DFT results

r²SCAN+rVV10 predicts that L12 Cu<sub>3</sub>Pd (space group Pm-3m) (remark: doubtful) has an average electron speed at the Fermi level of 6.731 10⁵ m/s. DFT-PBE gives O<sub>6</sub>PPb<sub>2</sub>Sb (space group Fm-3m) a V/N of 13.0 Å^3/atom.